We ran GGA-PBEsol on Ba2MgSb2 (Cmc21) (remark: without LO-TO splitting) and found that its highest phonon wavenumber at q = 0 (without LO–TO splitting) is 234 1/cm.

We ran vdW-DF3-opt2 on Y3Si2N3O4 (I-4m2) and found that its calculated band-gap energy is 1.40 eV.

We ran EAM (force field) on rhombohedral Al3 Fe1 Ti1 Zr1 (R3m) (remark: doubtful: it relaxed to a cell whose proportions differ from the given one's by over 8%) and found that its frequency of the lowest Γ-point optical mode (negative values denote imaginary frequencies) is 18.89 1/cm.

We ran GFN1-xTB (tight binding) on tetragonal Al1 As1 In2 P2 (I-4m2) and found that its bulk elastic modulus is 66 GPa.

When BSe (Fmm2) is calculated with HSE, the calculated band-gap energy is 2.75 eV.

When rhombohedral Ga1 In2 N5 Y2 (R-3m) is calculated with GW (G0W0 from HSE06), the calculated band-gap energy is 2.25 eV.

When cubic Fe4 Pd1 Ta1 (F-43m) is calculated with GGA-PBEsol, the calculated band-gap energy is 0.00 eV.

When rhombohedral Cl6 Cu2 Sn1 (R-3) is calculated with rVV10 (remark: doubtful: the gap is so narrow that the bands may be inverted), the average electron effective mass is 0.21 m0.

We ran PET-OMat-S (machine-learned potential) on monoclinic Co2 Fe3 (C2/m) and found that its frequency of the lowest Γ-point optical mode (negative values denote imaginary frequencies) is 150.7 1/cm.

We ran GGA-PBEsol on rhombohedral Co3 Ni1 Ta2 (R-3m) and found that its bulk elastic modulus is 270 GPa.

When ScLu2TaO7 (Cmcm) is calculated with GGA-PBEsol, the harmonic average of the effective mass of holes over crystal directions is 1.732 m0, the arithmetic mean of the Voigt and Reuss shear moduli is 90.59 GPa, the aggregate Young's modulus Y (VRH) is 232.0 GPa, the largest normal-mode wavenumber at the simulation cell's Brillouin-zone center is 906.8 1/cm, the Poisson's ratio (Voigt–Reuss–Hill average) is 0.280 and the aggregate compressional wave velocity V_P is 5.898 km/s.

When trigonal Al2 C2 Mo1 Nb3 (P3m1) is calculated with PET-OMAD-S (machine-learned potential) (remark: without LO-TO splitting), the highest phonon wavenumber at q = 0 (without LO–TO splitting) is 656 1/cm.

When triclinic Cu1 O6 Sc3 (P-1) is calculated with HSE, the calculated band-gap energy is 2.17 eV.

We ran DFT-LDA on cubic Cd1 Co1 Mn1 Ni1 (F-43m) and found that its ΔE_f is 0.25 eV atom⁻¹.

When hexagonal As1 Ca1 Cd1 H1 (P6_3mc) (+0.5% axial strain in the [11-20] direction) is calculated with HSE, the calculated lowest direct bandgap is 1.894 eV, the energy relative to the unstrained structure is 0.127 meV/atom and the stress along the uniaxial loading direction (positive for tension) is 0.421 GPa.

When orthorhombic Mg2 N3 P1 (Cmc2_1) (ε_biax = +2% in the (100) plane) is calculated with HSE06+BSE, the exciton binding energy (lowest direct state) is 0.611 eV, the lowest optically allowed excitonic transition energy is 5.128 eV and the refractive index at 589 nm including excitonic effects is 2.172.

We ran PET-OMat-S (machine-learned potential) on orthorhombic Au2 Hf1 Rb2 S4 (C222) and found that its average volume per atom is 27.8 Å³ per atom.

When trigonal C3 Si2 Ti1 (P3m1) (at p = 10 GPa) is calculated with PET-OMAD-S+D3(BJ) (machine-learned potential), the average volume per atom is 10.5 Å³ per atom.

We ran GGA-PBEsol on triclinic F6 In1 Rb1 Sn1 (P1) and found that its average volume per atom is 18.1 Å³ per atom.

When orthorhombic perovskite LaScO3 (+2.4% axial strain in the [010] direction) is calculated with GGA-PBEsol, the static relative permittivity is 33.2. When unstrained LaScO3 (Pnma) is measured, the static permittivity is 30 (298 K).

We ran GGA-PBEsol on rhombohedral Cd1 Mg3 S1 Te3 (R3m) and found that its harmonic average of the effective mass of holes over crystal directions is 0.373 m0, its arithmetic mean of the Voigt and Reuss shear moduli is 13.17 GPa, its aggregate Young's modulus Y (VRH) is 35.69 GPa, its c11 is 64.14 GPa and its c12 is 34.16 GPa.

When tetragonal Ba1 Cu1 O2 Se1 Sr1 (I4/mmm) is calculated with LAK (remark: doubtful: it includes the strain energy of another functional's geometry), the ΔE_f is -2.05 eV atom⁻¹.

We ran PBEsol+D3(BJ)-ATM+SOC on orthorhombic Al4 As1 P2 Sb1 (Pmm2) and found that its largest normal-mode wavenumber at the simulation cell's Brillouin-zone center is 414.2 1/cm.

When triclinic Br3 Ca1 Cl3 Sb1 Tl1 (P1) is calculated with r²SCAN, the average nearest-neighbor distance around Br (CN = 2) is 2.863 Å.